Relaxed structures from a DFT study of the recoil ejection of HCl from the surface of initially bare α-quartz SiO2(0001), closed by siloxane bridges, then modified (added HCl: 7.0 per nm²)

They can include metastable forms, forms that only their symmetry keeps from distorting, and reference structures, such as a clean host or a free molecule. Many lattices were held, and may come from another functional. Learned potentials proposed many of the starting structures, and made any amorphous part.

A slab (10 Cl, 24 H, 77 O and 35 Si atoms), relaxed in r2SCAN with the first 56 atoms held:
146
Lattice="12.8783 0 0 -6.4392 11.153 0 0 0 26.7" pbc="T T F"
O 4.898 0.035 2
H 0.004 0.703 2.009
O 0.299 1.628 2
H 8.283 2.296 2.009
O 8.578 3.221 2
H 3.683 3.89 2.009
O 3.978 4.815 2
H -0.916 5.483 2.009
O -0.621 6.408 2
H 7.363 7.076 2.009
O 7.658 8.001 2
H 2.764 8.669 2.009
O 3.058 9.595 2
H -1.836 10.263 2.009
H 6.634 0.006 2.192
H 2.035 1.599 2.192
H 10.314 3.192 2.192
H 5.714 4.786 2.192
H 1.115 6.379 2.192
H -3.484 7.972 2.192
H 4.794 9.565 2.192
O 7.541 0.274 2.441
O 2.942 1.867 2.441
O -1.658 3.46 2.441
O 6.621 5.053 2.441
O 2.022 6.647 2.441
O -2.578 8.24 2.441
O 5.701 9.833 2.441
Si 4.106 0.968 3.098
Si -0.493 2.562 3.098
Si 7.786 4.155 3.098
Si 3.187 5.748 3.098
Si -1.413 7.341 3.098
Si 6.866 8.935 3.098
Si 2.267 10.528 3.098
O 9.677 0.513 3.697
O 5.077 2.107 3.697
O 0.478 3.7 3.697
O 8.757 5.293 3.697
O 4.157 6.887 3.697
O -0.442 8.48 3.697
O -5.042 10.073 3.697
O -0.869 1.538 4.291
O 7.41 3.131 4.291
O 2.81 4.724 4.291
O -1.789 6.317 4.291
O 6.49 7.911 4.291
O 1.891 9.504 4.291
O -2.709 11.097 4.291
Si 10.744 0.739 4.89
Si 6.144 2.333 4.89
Si 1.545 3.926 4.89
Si -3.054 5.519 4.89
Si 5.225 7.113 4.89
Si 0.625 8.706 4.89
Si -3.974 10.299 4.89
O 6.633 0.927 5.508
O 2.03 2.519 5.506
O 10.307 4.114 5.51
O 5.713 5.707 5.505
O 1.11 7.298 5.502
O -3.491 8.89 5.5
O 4.78 10.484 5.508
O 10.059 1.585 6.089
O 5.46 3.177 6.088
O 0.853 4.768 6.085
O 9.13 6.365 6.085
O 4.536 7.955 6.088
O -0.057 9.55 6.089
O -4.66 11.144 6.089
Si 1.752 1.479 6.712
Si 10.028 3.072 6.715
Si 5.43 4.664 6.708
Si 0.823 6.256 6.706
Si -3.778 7.853 6.706
Si 4.494 9.442 6.711
Si -0.095 11.037 6.711
O 4.901 0.131 7.377
O 0.317 1.733 7.398
O 8.594 3.324 7.404
O 3.989 4.915 7.381
O -0.617 6.51 7.379
O 7.663 8.119 7.383
O 3.053 9.687 7.391
O 2.883 1.675 7.847
O 6.556 4.858 7.85
O 1.953 6.444 7.843
O -2.649 8.048 7.842
O 7.461 0.079 7.865
O -1.719 3.266 7.852
O 5.617 9.645 7.855
Si 4.15 0.968 8.54
Si -0.446 2.578 8.547
Si 3.227 5.754 8.535
Si -1.371 7.359 8.532
Si 6.901 8.959 8.537
Si 2.292 10.523 8.548
Si 7.826 4.168 8.552
O -0.39 8.49 9.14
O 9.72 0.496 9.167
O 5.143 2.085 9.159
O 0.526 3.703 9.181
O 8.802 5.299 9.174
O 4.208 6.883 9.152
O -5.012 10.095 9.165
O 2.837 4.749 9.742
O -1.771 6.361 9.742
O 6.497 7.961 9.745
O -2.7 11.119 9.737
O -0.858 1.574 9.753
O 7.417 3.169 9.758
O 1.895 9.54 9.769
Si 10.878 0.59 10.281
Si 6.264 2.198 10.313
Si 1.691 3.777 10.299
Si -2.917 5.389 10.295
Si 5.358 6.971 10.283
Si 0.739 8.556 10.299
Si -3.85 10.153 10.289
O 2.37 2.364 10.635
O -2.229 3.98 10.646
O 6.067 5.582 10.646
O 1.433 7.138 10.607
O -3.192 8.729 10.62
O 6.893 0.777 10.72
O 5.14 10.367 10.702
H 4.713 9.687 11.245
H 2.025 1.76 11.308
H 10.289 3.404 11.334
H 5.691 4.953 11.28
H 1.106 6.561 11.31
H -3.534 8.145 11.312
H 6.837 0.463 11.633
Cl 10.01 1.316 12.027
Cl 5.414 2.965 12.026
Cl 4.511 7.683 12.021
Cl -0.112 9.189 12.043
Cl 0.897 4.482 12.063
Cl 9.154 6.085 12.057
Cl -4.639 10.861 12.053
H 11.393 0.276 13.612
Cl 7.114 0.785 14.234
H 1.274 10.811 14.444
Cl 5.483 10.769 14.588
H 3.608 9.506 14.811
Cl 2.477 8.877 14.856
